With ωB97M-V//r2SCAN+rVV10, we obtain for the reaction Al* + F* + Hacac(g) → Al(acac)* + HF(g) at a top Al atom (originally bonded to 4 F and 2 O) on amorphous AlOF (a-AlOF) (in a rebuilt form of the surface, 1.39 nm² cell) (remark: not checked against measurements; one site of one small amorphous model) an energy change on ligand uptake of -1.10 eV.